transition-state theory on optB88-vdW//r2SCAN+rVV10 run on amorphous SiO2 surface with an OH density of 4.1 nm⁻², reaction OH* + aniline → NHPh* + H2O, 1.45 nm² slab cell, gas phase at 10 Pa (remark: r2SCAN+rVV10 missed its lab check on sticking probabilities; one patch of a glass that a learned potential made; the slab has a lower form) finished: log10(r_net / s⁻¹) per site at 150 °C, competing reactions neglected = -9.6, log10(r_net / s⁻¹) per site at 250 °C, competing reactions neglected = -6.9, log10(r_net / s⁻¹) per site at 350 °C, competing reactions neglected = -6.0, log10(r_net / s⁻¹) per site at 450 °C, competing reactions neglected = -5.3
RPBE + Boltzmann transport run on Al3Os2 (I4/mmm) (remark: the same calculation in r2SCAN missed its lab check) finished: a-axis phonon-limited resistivity at 295 K = 11.4 micro-ohm cm, phonon-limited electrical resistivity along c at 295 K = 49.3 micro-ohm cm, ρph,avg at 295 K (average over directions) = 15.3 micro-ohm cm
HSE06 on r2SCAN geometries run on low-density a-InGaZnO4 model with ρ = 5.53 g·cm⁻³, In atom (with a share of the trapped electrons; neighbours O at 2.11, 2.17, 2.21 and 2.54 Å; nearest metal Zn at 2.73 Å; 1.75 Å from the defect) at an O vacancy holding one H (charge -1; as H on metal; the missing O was bonded to 3 In and 1 Ga; nearest metals Zn at 1.4 Å, In at 1.8 Å, In at 2.3 Å, Ga at 3.0 Å and Ga at 3.5 Å) (remark: such values missed their lab check, which had only other elements; a learned potential made the glass; metals trap two of the electrons, and in HSE06 such forms are almost never as stable as charge +1; includes a lasting rearrangement of the glass) finished: C_Q (e²qQ/h) of ¹¹⁵In = -306 MHz, electric-field-gradient (EFG) asymmetry η = 0.31
transition-state theory on optB88-vdW//r2SCAN+rVV10 (no better than guessing on published processes) run on bare TiN(100) versus amorphous SiO2 with 4.1 OH per nm², initial uptake of trichloro(cyclopentadienyl)hafnium with no inhibitor, precursor at 10 Pa (remark: r2SCAN+rVV10 missed its lab check on sticking probabilities; first steps on ideal surfaces, not a film's selectivity; one patch of a glass that a learned potential made; the slab has a lower form; this approach missed its lab check on selectivity; uptake on SiO2 may be too low; uptake on TiN(100) may be too high) finished: log₁₀(r(TiN(100))/r(SiO2)), T = 150 °C = 0.2, log₁₀(r(TiN(100))/r(SiO2)), T = 250 °C = 1.0, log₁₀(r(TiN(100))/r(SiO2)), T = 350 °C = 0.8
LAK on r2SCAN geometries run on amorphous ternary oxide containing indium and zinc in a mole ratio of 1 to 2, Zn atom (bonded to 4 O; 3.57 Å from the defect) at an O vacancy holding two H (charge +2; as one H on metal and a hydroxyl; the missing O was bonded to 2 In and 2 Zn; nearest metals Zn at 2.0 Å, In at 2.1 Å, In at 2.6 Å, Zn at 3.0 Å and Zn at 3.0 Å) (remark: such values missed their lab check; a learned potential made the glass) finished: C_Q(⁶⁷Zn) = 23.0 MHz
HSE06 ΔSCF on r2SCAN geometries run on a-In–Ga–Zn–O with cation ratio In:Ga:Zn = 2:1:1, O atom (neighbours Ga at 1.90 Å (which has 4 O), In at 2.12 Å (5 O), In at 2.29 Å (6 O), In at 2.32 Å (5 O)), quenched, defect-free, sample ID 5 (remark: not checked against measurements; a learned potential made the glass) finished: oxygen 1s core-level binding energy minus its mean value in the film without defects = 0.37 eV
harmonic transition-state theory on optB88-vdW//rev-vdW-DF2 run on reaction MoH2Cp2* → MoHCp2* + H* on Si-terminated tetragonal MoSi2(112) precovered with 15.7 Si per nm², slab cell with a surface area of 1.65 nm² (remark: the same calculation in rev-vdW-DF2 missed its lab check on clean surfaces' barriers; the surface itself rearranges; the layer rearranges into a lower form than its reference; an adsorbed state may be short-lived; the barrier may be far too high, as the path may not begin at the reactant's lowest pose; the search may have missed a lower arrangement of the layer; the layer is metastable; may be too fast, as any rise to the separated fragments isn't counted) finished: 200 °C forward rate constant, log10(k/s⁻¹) = -4.6, 300 °C forward rate constant, log10(k/s⁻¹) = -1.6, 400 °C forward rate constant, log10(k/s⁻¹) = 0.6
B3LYP-D4/C-PCM with 12 explicit outer waters run on aqueous [Bi(C2H8N2)(H2O)5]³⁺ ion, pentagonal bipyramidal, singlet, ligand bound by 2 amine N; ligand, in any protonation state: ethylenediamine finished: mean Bi–N_amine distance = 2.420 Å, mean Bi–O(water) bond distance = 2.593 Å, number of solute–H···OH₂ hydrogen bonds to the outer waters = 12, number of H-bonds accepted from outer-shell waters = 4